## Pd4Te (P-421c), (110) surface, 11.4 Å film
r2SCAN meta-GGA results
density of states N(E) averaged over approximately E_F ± 0.2 eV: 0.810 states/eV per atom

## orthorhombic CuGeO₃, tellurium substitutional on copper (Te_Cu), 1/8 substitution
r2SCAN+D3(BJ)-ATM results
remark: not the ground state
total spin magnetic moment of the cell: 7 μ_B
max. atomic spin moment m_s: 0.729 μ_B

## CsRbMgI₄ (I4mm, #107)
WC results
heat of formation: -1.49 eV/atom

## LaPd₂Ga₂ (P4/nmm, #129), (100)-oriented surface, 8.8-Å-thick slab
WC results
density of states N(E) averaged over approximately E_F ± 0.2 eV: 0.713 states/eV per atom

## VS₂N₃Br₂ (P1̄, #2), neutral missing sulfur atom (Va_S) (site 1 of 2), supercell size: 32 atoms
HSE06+D3(BJ) results
total spin magnetic moment of the cell: 2 μ_B

## NaLiNb₂Se₄ (P3̄m1, #164)
DFT (PBEsol) results
θ_D from elastic constants: 350.7 K

## Y₂Ni₂Sn, (100)-cut slab, about 7 Å thick, orientation given in the ordered crystal's axes, with iridium in place of the outermost nickel
DFT (PBEsol) results
remark: doubtful
density of states N(E) averaged over approximately E_F ± 0.2 eV: 0.697 states/eV per atom

## TaNbWMo₃ (P2₁/m, #11)
HSEsol results
calculated band gap: 0.00 eV

## Sn₃Si₅C₃Ge₅ (Pm, #6), antimony substitutional on germanium (Sb_Ge) (site 1 of 5), 1/10 substitution
r2SCAN meta-GGA results
ΔE_sub: 1.17 eV

## Mo₁₀B₅C (P2, #3), closely spaced dopants
HSE06 hybrid DFT results
density of states N(E) averaged over approximately E_F ± 0.4 eV: 0.431 states/eV per atom

## V₆MoAl (Amm2, #38), gallium substitutional on aluminum (Ga_Al), 1/4 substitution
DFT (PBEsol) results
density of states N(E) averaged over approximately E_F ± 0.4 eV: 1.076 states/eV per atom

## Cu₃Al (P6₃/mmc, #194), (0001)-oriented surface, 8.4-Å-thick slab
HSE12s results
remark: doubtful
density of states N(E) averaged over approximately E_F ± 0.2 eV: 0.287 states/eV per atom

## TlCuS (P4/nmm, #129), zinc substitutional on copper (Zn_Cu), 1/8 substitution
PET-OMat-S (machine-learned potential) results
remark: doubtful: it includes the strain energy of another functional's geometry
ΔE_sub: 0.03 eV

## SnSiGe₂ (Pmc2₁, #26), neutral germanium antisite on the silicon site (Ge_Si), 32-atom supercell, elemental reference states
DFT (PBEsol) results
remark: doubtful: it includes the strain energy of another functional's geometry
E_f: -0.05 eV

## MgHgS₂ (R3̄m, #166), iodine substitutional on sulfur (I_S), 1/14 substitution
r2SCAN meta-GGA results
ΔE_sub: 1.47 eV

## ZnAlPS (R3m), B on the Zn site, substituted fraction x = 1/16
MS0 results
remark: doubtful: it includes the strain energy of another functional's geometry
ΔE_sub: 3.65 eV